* WLa₂O₆ (space group P2₁/c): r2SCAN + spin-orbit coupling r2SCAN band gap with spin-orbit coupling 3.45 eV
* Ba2TmO3Cl (space group P4/nmm): r2SCAN shifted to the HSE06 gap no(589 nm) 1.89, c-axis refractive index at 589 nm 1.92
* Ag₅Pt₂La₄ (space group P2/m): r²SCAN stiffness matrix element C11 96.9 GPa, stiffness matrix element C12 49.2 GPa, stiffness matrix element C13 52.5 GPa, stiffness matrix element C22 83.4 GPa, stiffness matrix element C23 59.0 GPa, stiffness matrix element C33 76.6 GPa
* La4YSb5 (space group I4/m): r2SCAN+rVV10 solar absorptivity of the opaque material 61 %, T_vis of a 10 nm film 38 %, width of the hyperbolic region 0.00 eV, mean imaginary part of the interband dielectric function from 800 to 2500 nm 11